{"compound": "trigonal RbKCd2As2 (11-20)", "space_group": "P-3m1, #164", "system": "4.5 Å film", "method": "HISS", "EA [eV]": 1.37}